Calculated properties

a free-standing (010) film of 6 cation layers cut from polar orthorhombic (Pca21) Hf0.5Zr0.5O2, polar axis c, Hf and Zr in alternate planes, 2×1 cell, bare, doped with 1 Si for Hf per 53 Å² cell, dopants in the outermost cation layer; one-shot HSE06 on r²SCAN+rVV10 orbitals and geometries (remark: the same calculation in r2SCAN+rVV10 missed its lab check); segregation energy from the film's middle (negative if favorable): -1.292 eV per Si